graphite(0001), one impact of a neutral 56 eV Ar atom, incident along the normal, aimed at a point 0.1 Å from the middle of the widest gap between the top atoms, on a line that passes 1.32 Å from C at the top and 1.36 Å from C at the top, slab at 0 K by r2SCAN molecular dynamics (remark: the total energy wasn't well conserved; one trajectory, not a mean) -> peak recoil kinetic energy of any single C atom in the slab 6.98 eV